Simulation summary

[HSE06 on r2SCAN geometries] non-crystalline InGaZnO4 formed by cooling at 3 kelvin per picosecond, Ga atom (bonded to 4 O; 2.80 Å from the defect) at an O vacancy (charge 0; the missing O was bonded to 3 Ga; nearest metals Ga at 1.7 Å, Ga at 1.9 Å, Ga at 2.4 Å, Ga at 2.8 Å and Zn at 3.3 Å) (remark: such values missed their lab check; a learned potential made the glass): ⁷¹Ga C_Q = 15.6 MHz